Calculated properties

Q: What does RPBE give for zinc at the Σ5 (001) twist grain boundary in body-centered cubic molybdenum (solute coverage of one atom per 0.99 nm²) (remark: the same calculation in r2SCAN missed its lab check)?
A: The lowest segregation energy, referenced to a substitutional site in bulk Mo (negative values favour segregation) is -0.45 eV.